hybrid DFT (HSE06) gives a (101) thin film of La₃Ta₂N₆ (slab thickness of about 12 Å) a work function of 2.29 eV.
N12 gives the rhombohedral Sc₄IrCu₂Zn(10-10) surface [R-3m] (t_film = 5.3 Å) a work function of 3.09 eV.
DFT (r2SCAN) gives the hexagonal Ca₃ZnAl₃Sn₂(10-10) surface [P-62m] (t_film = 6.3 Å) a work function of 3.47 eV.
DFT (r2SCAN) predicts that the rhombohedral AgMnSe₂(11-20) surface [R3m] (t_film = 7.3 Å) (remark: not the ground state) has a work function of 5.33 eV.
hybrid DFT (HSE06) predicts that the (100) surface of CaLa2Ni2 [Cmmm] (6.2 Å film) has a work function of 2.77 eV.
DFT-PBEsol gives the hexagonal YCoGa(10-10) surface [P-62m] (t_film = 17.9 Å) a work function of 3.13 eV.
N12 gives the tetragonal CaRuCuSi₂(100) surface [I-4m2] (t_film = 9.9 Å) a work function of 3.70 eV.
DFT-PBEsol predicts that the orthorhombic CaMn₂NP(100) surface [Cmcm] (t_film = 3.6 Å) has a work function of 3.56 eV.